Q: What does HSEsol give for C8H2F4O4 [C2/m] (at 4.5 GPa)?
A: The calculated lowest direct bandgap is 5.256 eV.

Task: estimate the mBJ result for Ca2GaNbO6 [I4/m].
Answer: calculated lowest direct bandgap 4.609 eV